DFT results

HSE06 gives diaspore (aluminium oxide hydroxide) a calculated E_g of 7.63 eV.

r²SCAN gives hexagonal ScCuSn in #186 a magnetic moment of 0.00 μ_B/atom.

r²SCAN predicts that rhombohedral TlGdO2 in #166 has an average volume per atom of 17.4 Å3/atom.

r2SCAN+rVV10 predicts that tetragonal Ta7Mo2In in #129 has a density ρ of 14.62 g/cm3, an E_coh per atom of 7.35 eV atom⁻¹ and an electronic DOS g(E_F) of 0.83 per eV per atom.

r2SCAN+rVV10 predicts that rhombohedral Ca2AsI in #166 has a density ρ of 3.85 g/cm3, a signed distance to the hull of all other phases (positive above) of -42 meV atom⁻¹ and an E_coh per atom of 3.89 eV atom⁻¹.

LDA gives C15 LaRu2 in Fd-3m a density ρ of 10.56 g/cm3 and an electronic DOS g(E_F) of 1.25 per eV per atom.

mBJ gives tetragonal Na3MgSbTe in #129 a calculated mBJ band gap indirectness (E_dir − E_g) of 0.00 eV.

VASP (mBJ) predicts that In2AsP strained by +1.8% has a log10 of the direct electron-electron-hole Auger recombination coefficient of -29.85 cm⁶/s, a log10 of the direct hhe Auger coefficient of -28.50 cm⁶/s and an energy of the lowest X or L valley above the Γ valley of 0.874 eV.